Calculations on perovskite-structured NaTaO$_{3}$ (Pnma phase, (110) film biaxially strained by -2%, pseudocubic setting with a ≤ b) with PBEsol on r2SCAN+rVV10 geometries (remark: not checked against measurements) yield an average a-axis dynamical effective charge of sodium of 1.05 e, a mean Born effective charge Z*$_{bb}$ of Na of 1.05 e, an average c-axis Born charge of sodium of 1.07 e, an average a-axis dynamical effective charge of tantalum of 8.23 e, a mean Born effective charge Z*$_{bb}$ of Ta of 8.23 e and an average c-axis Born charge of tantalum of 8.24 e.
With ωB97M-V/C-PCM//B3LYP-D4, we obtain for the solution-phase reaction S(O)$_{2}$(OH)(OOH) + SiH(OSiH$_{3}$)$_{3}$ → H$_{2}$SO$_{4}$ + Si(OH)(OSiH$_{3}$)$_{3}$ (solvent: water) (purely implicit solvation in pure water, undissociated molecules at 1 M) (remark: checked against only a few measurements) a ΔG$_{rxn}$ at 25 °C of -462.1 kJ mol⁻¹.
With rev-vdW-DF2, we obtain for an ordered monolayer of the phosphonic acid C11H26NO3P (R-PO(OH)2 → RPO3H* + ½ H2, R = 11-aminoundecyl) on unmodified gold (111) (molecules packed at 4.58 per nm², 1 to a cell) (remark: this kind of calculation missed its lab check; such tilts were far too large; without the herringbone reconstruction) a tail tilt angle θ from the surface normal of 39 °.
With ωB97M-V//ωB97X-D3(BJ), we obtain for the product complex of the gas-phase ligand exchange Ir(acac)(CO)2 + TiCl4 → IrCl(CO)2 + Ti(acac)Cl3 (singlet; acac: acetylacetonate) (remark: not checked against measurements) a ΔH(298 K) relative to separated reactants of -95.3 kJ mol⁻¹.